Simulation summary

At the r²SCAN+rVV10 level, (Zn + Ta)-doped rutile TiO2 (8-f.u. cell, Ti sites substituted with 1 Zn and 2 Ta) (lowest-energy atomic arrangement found, Imm2 after optimization at zero stress) (remark: not checked against measurements) shows a Δr_max(O) from the ideal site of 0.13 Å. According to r²SCAN+rVV10, Ruddlesden-Popper Sr3Ti2O7 with 2 Al for Ti and 1 O vacancy in 2 formula units (lowest arrangement found, stress-free, space group Cmmm) (remark: not checked against measurements) has a Δr_max(O) from the ideal site of 0.12 Å. At the r²SCAN+rVV10 level, an anatase TiO2 supercell of 16 formula units with 2 Sc and 1 W substituting for Ti (minimum-energy configuration among those examined, no residual stress, sp. gr. P-4m2) (remark: not checked against measurements; functionals give different space groups) shows a Δr_max(O) from the ideal site of 0.11 Å. According to r²SCAN+rVV10, an anatase TiO2 supercell of 16 formula units with 1 La and 1 Ta substituting for Ti (most stable of the configurations tested, unstressed, C2 space group) (remark: not checked against measurements) has a Δr_max(O) from the ideal site of 0.67 Å. At the r²SCAN+rVV10 level, perovskite SrTiO3 with 1 Ba for Sr in 4 formula units ((111) film at 0% biaxial strain, space group Pm) (remark: not checked against measurements; for one orientation of the dopants) shows a Δr_max(O) from the ideal site of 0.04 Å. At the r²SCAN+rVV10 level, Ti-site-substituted SrTiO3 in the perovskite structure (1 Hf per 4 f.u.) (epitaxial (001) film, -3% in-plane biaxial strain, P4 symmetry) (remark: not checked against measurements; for one orientation of the dopants) shows a Δr_max(O) from the ideal site of 0.45 Å. According to r²SCAN+rVV10, a (111) superlattice of perovskite SrTiO3 and BaTiO3 (1 and 3 cation planes in turn, stress-free, space group R3m) (remark: not checked against measurements) has a Δr_max(O) from the ideal site of 0.04 Å. At the r²SCAN+rVV10 level, (In + Ta)-doped rutile TiO2 (8-f.u. cell, Ti sites substituted with 2 In and 2 Ta) (lowest arrangement found, stress-free, space group Ima2) (remark: not checked against measurements) shows a Δr_max(O) from the ideal site of 0.16 Å. At the r²SCAN+rVV10 level, Sr-site-substituted SrTiO3 in the perovskite structure (1 Zn per 8 f.u.) (stress-free, space group Amm2) (remark: not checked against measurements) shows a Δr_max(O) from the ideal site of 0.38 Å. At the r²SCAN+rVV10 level, anatase TiO2 with 2 Ga for Ti and 1 W for Ti in 8 formula units (lowest arrangement found, stress-free, space group Cm) (remark: not checked against measurements) shows a Δr_max(O) from the ideal site of 0.06 Å. According to r²SCAN+rVV10, (La + Mo)-doped rutile TiO2 (8-f.u. cell, Ti sites substituted with 2 La and 1 Mo) (most stable of the configurations tested, unstressed, P1 space group) (remark: not checked against measurements; the rutile cell is partly reconstructed) has a Δr_max(O) from the ideal site of 1.09 Å. According to r²SCAN+rVV10, (Be + Ta)-doped rutile TiO2 (8-f.u. cell, Ti sites substituted with 1 Be and 2 Ta) (lowest-energy configuration found, relaxed to zero stress, space group Cm) (remark: not checked against measurements; the rutile cell is partly reconstructed) has a Δr_max(O) from the ideal site of 0.28 Å. At the r²SCAN+rVV10 level, Ti-site-substituted CaTiO3 in the perovskite structure (1 Ge per 8 f.u.) (SG P-1, σij = 0) (remark: not checked against measurements) shows a Δr_max(O) from the ideal site of 0.45 Å. According to r²SCAN+rVV10, Ti-site-substituted CaTiO3 in the perovskite structure (4 Sn per 8 f.u.) (one SQS realization, zero-stress geometry, s.g. P1) (remark: not checked against measurements) has a Δr_max(O) from the ideal site of 0.66 Å. According to r²SCAN+rVV10, (Al + Ta)-doped rutile TiO2 (8-f.u. cell, Ti sites substituted with 1 Al and 1 Ta) (lowest-energy config. found, (110) film strained to match RuO2, s.g. Cm) (remark: not checked against measurements; for one orientation of the dopants) has a Δr_max(O) from the ideal site of 0.07 Å. According to r²SCAN+rVV10, a perovskite SrTiO3 supercell of 8 formula units with 1 Ti replaced by Al and 1 H added interstitially (most stable of the configurations tested, unstressed, P1 space group) (remark: not checked against measurements) has a Δr_max(O) from the ideal site of 0.30 Å, a mean H–X distance (X = bonded atom) of 0.969 Å, a shortest H–X bond (X = any bonded atom) of 0.969 Å and a H effective coordination number of 1. At the r²SCAN+rVV10 level, SrTiO3 in the perovskite structure with 1 Y and 1 F substituting for Ti and O, respectively, per 4 f.u. (most stable of the configurations tested, unstressed, P1 space group) (remark: not checked against measurements) shows a Δr_max(O) from the ideal site of 0.67 Å and a Δr_max(F) from the ideal site of 0.57 Å. According to r²SCAN+rVV10, Ba-site-substituted BaZrO3 in the perovskite structure (6 Ca per 8 f.u.) (SQS, no configurational averaging, zero stress, space group: P42mc) (remark: not checked against measurements) has a Δr_max(O) from the ideal site of 0.62 Å. At the r²SCAN+rVV10 level, Ti-site-substituted SrTiO3 in the perovskite structure (1 Hf per 4 f.u.) (P1 phase, epitaxially strained in the (001) plane to match SrMoO3) (remark: not checked against measurements; for one orientation of the dopants) shows a Δr_max(O) from the ideal site of 0.33 Å. According to r²SCAN+rVV10, (Bi + Ta)-doped rutile TiO2 (8-f.u. cell, Ti sites substituted with 1 Bi and 1 Ta) (lowest-energy configuration found, relaxed to zero stress, space group Cm) (remark: not checked against measurements) has a Δr_max(O) from the ideal site of 0.33 Å. According to r²SCAN+rVV10, Ti-site-substituted SrTiO3 in the perovskite structure (6 Hf per 8 f.u.) (one SQS realization, zero-stress geometry, s.g. P21) (remark: not checked against measurements) has a Δr_max(O) from the ideal site of 0.52 Å. According to r²SCAN+rVV10, (Sr + Ta)-doped rutile TiO2 (8-f.u. cell, Ti sites substituted with 1 Sr and 2 Ta) (lowest-energy configuration found, relaxed to zero stress, space group Cm) (remark: not checked against measurements) has a Δr_max(O) from the ideal site of 0.42 Å. At the r²SCAN+rVV10 level, SrTiO3 in the perovskite structure with 1 Na and 1 F substituting for Sr and O, respectively, per 8 f.u. (lowest-energy configuration found, relaxed to zero stress, space group Cm) (remark: not checked against measurements) shows a Δr_max(O) from the ideal site of 0.31 Å and a Δr_max(F) from the ideal site of 0.36 Å. At the r²SCAN+rVV10 level, a perovskite (BaTiO3)_8 cell with 1 O missing and Ca occupying 1 of the Ti positions (most stable of the configurations tested, unstressed, P1 space group) (remark: not checked against measurements; a lower form of the perovskite cell exists; functionals give different space groups) shows a Δr_max(O) from the ideal site of 0.59 Å.